Compound, Space group, System, Theory, Remark, Result
MnNiV2O7, C2, -4.5% uniaxial strain along [001], r²SCAN+rVV10, not the ground state, magnetic moment 0.64 μB per atom
ZrMnPt2, "Pmmm, no. 47", +0.5% biaxial strain in the (001) plane, DFT (PBEsol), not the ground state, magnetic moment 0.00 μB per atom
ZnMn2TiO6, "R3, no. 146", -, r²SCAN+rVV10, -, m_e* 2.17 m0
B2 CoGa, "Pm-3m, no. 221", "+3.6% uniaxial strain along [001], other dimensions held", HISS, -, calculated E_gap 0.00 eV
Nb3Ru4In, "R-3m, no. 166", -1.5% biaxial strain in the (0001) plane, MACE-MPA-0 (machine-learned potential), -, average volume per atom 16.0 A^3/atom
In2Ga2Te3S, Cmcm, -, vdW-DF2, doubtful: it includes the strain energy of another functional's geometry, enthalpy of formation -0.36 eV/atom
AgNi2SbTe4, "I-42m, no. 121", -, PBEsol+DMFT, -, calculated E_gap 0.00 eV
ZnAc2O4, "I4/mmm, no. 139", +1% biaxial strain in the (001) plane, hybrid DFT (HSE06), -, average volume per atom 15.0 A^3/atom